Computed values

AM05 predicts that hexagonal Ge₂Mn₆P (space group No. 189) (FM) has a density of states within about 0.2 eV of the Fermi level of 0.865 states/eV per atom, a spin polarisation near the Fermi level of 64.13 % and a largest spin moment on one atom of 2.629 μB.

PBEsol gives tetragonal Cu₈Ru (space group No. 139) a density of states within about 0.2 eV of the Fermi level of 0.681 states/eV per atom.